First-principles data

r2SCAN+rVV10+SOC predicts that SnCdSeTe (No. 186) (remark: doubtful: it includes the strain energy of another functional's geometry) has a heat of formation of -0.3 eV atom⁻¹.

r2SCAN+SOC predicts that ordered Ta0.25Nb0.75Mo (No. 47) (remark: doubtful) has an electronic density of states near the Fermi level (within about 0.2 eV) of 0.591 states/eV per atom.

HSE06 gives Rh2CuZn3 (No. 65) a heat of formation of -0.5 eV atom⁻¹.

rMS-RPBEl gives Ti3Co2Cu (No. 123) an electronic density of states near the Fermi level (within about 0.2 eV) of 0.696 states/eV per atom, a spin polarization near E_F of 33.30 % and a largest local spin magnetic moment μ_spin of 1.322 μ_B.

PBEsol predicts that In4AuSb5 (No. 44) has an electronic density of states near the Fermi level (within about 0.2 eV) of 0.465 states/eV per atom.

rev-vdW-DF2 predicts that cinnabar (HgS) (P3221) (+3% biaxial strain in the (0001) plane) has a lowest q = 0 optical phonon frequency ν_opt (minus sign if imaginary) of 37.34 cm-1.

BEEF-vdW predicts that zirconium monoboride (ZrB) (No. 63) has an electronic density of states near the Fermi level (within about 0.4 eV) of 0.662 states/eV per atom.

Experiment gives unstrained In (A6, I4/mmm) a = 4.594 Å (293 K) and a density of 7.31 g/cm³ (298 K). r²SCAN gives In (I4/mmm) (-0.8% uniaxial strain along [110]) a unit-cell parameter a of 3.199 Å, a unit cell dimension c of 5.117 Å, a ρ of 7.281 g/cc, a ⟨d_NN⟩ of 3.199 Å, a d_min(In–first shell) of 3.199 Å and a first-shell In bond distance (max.) of 3.423 Å.

MS1 predicts that TiNb2Pt (No. 131) (remark: doubtful: it includes the strain energy of another functional's geometry) has a heat of formation of -0.6 eV atom⁻¹.

PBEsol gives InAu2AsS4 (No. 1) (2 GPa) a lowest q = 0 optical phonon frequency ν_opt (minus sign if imaginary) of 42.65 cm-1.

SCAN+rVV10 gives WTiNb2C4 (No. 25) (at the lattice parameters of WTiMo2C4) an electronic density of states near the Fermi level (within about 0.2 eV) of 0.485 states/eV per atom.

revTPSS gives Co2GaAl (P4/mmm) a heat of formation of -0.5 eV atom⁻¹.

HISS predicts that Sr2CuAg (P4/mmm) has a Debye temperature (elastic) of 180.1 K.

SCAN0 gives CdInSbTe (No. 160) a cell volume per atom of 34 A^3/atom.

In the lab, AlSb (F-43m) shows a smallest direct gap of 2.4 eV (zincblende). RS-DDH gives aluminium antimonide (AlSb) (No. 216) a theoretical direct gap E_g,dir of 1.948 eV.

r2SCAN+rVV10 gives Pb4SO3 (Pm) a cell volume per atom of 22 A^3/atom.